crystal & space group & system & functional & remark & highest zone-center phonon frequency [cm-1] \\
\hline
copper aluminum ditelluride (CuAlTe2) & P3m1 & +1% biaxial strain in the (0001) plane & DFT (LDA) & without LO-TO splitting & 344 \\
ordered Si0.125Ge0.875 & Pmm2 & +1.5% shear strain between [100] and [010] & DFT-PBE & without LO-TO splitting & 372 \\